Simulation summary

Calculations on migration of the Ge_Al–V_Al pair in cubic aluminum arsenide (path: the lowest for long-range travel, charge -2) with r2SCAN (remark: not checked against measurements) yield an activation energy for migration of 2.10 eV, a pressure derivative of the migration barrier, dE_m/dP of 0.7 Å3, a strain derivative of the migration barrier for biaxial strain in the (001) plane (tensile positive), minimum over orientations of -49 meV/%, a biaxial strain sensitivity of the activation energy for migration, (001) plane, tension positive, signed maximum over orientations of 89 meV/%, a smallest signed change in migration barrier per unit tensile strain over all orientations, uniaxial stress along [110] of -36 meV/% and a maximum strain derivative of the migration barrier over orientations, uniaxial stress along [110] (tensile strain positive) of 54 meV/%.
With RPBE on r2SCAN geometries, we obtain for diffusion of interstitial Ni in ditungsten nitride (W2N) [I4_1/amd] (remark: not checked against measurements; the host's order may not be its lowest; a lower, disordered structure isn't counted) a migration barrier in all three dimensions of 2.32 eV and a transition-state solution energy of Ni, highest saddle, vs. elemental bulk Ni of 5.21 eV.
With optB86b-vdW on r2SCAN geometries, we obtain for Sc diffusing by the vacancy mechanism in tantalum (Ta) [Im-3m] (on the Ta sublattice, in a pair with one Ta vacancy) (remark: not checked against measurements) a migration barrier in all three dimensions of 0.83 eV, a highest saddle-point energy for solute jumps, relative to the most stable solute–vacancy pair of 0.36 eV and a binding energy of the solute–vacancy pair (positive values mean binding) of 0.56 eV.
Calculations on atomic Si adsorbed on the Si/W-terminated surface of (103)-oriented C11b WSi2 (ideal bulk-truncated surface) with PBEsol (remark: the same calculation in r2SCAN missed its lab check on pure metals' adatoms; this ideal face wouldn't be stable in equilibrium) yield an Em∥, migration barrier in the [010] direction of 0.40 eV, an ETS − E(lowest metastable state) on the migration path along [010] of 0.12 eV, a migration barrier perpendicular to [010] of 0.91 eV and a migration energy barrier Em across [010] with respect to the path's lowest metastable configuration of 0.88 eV.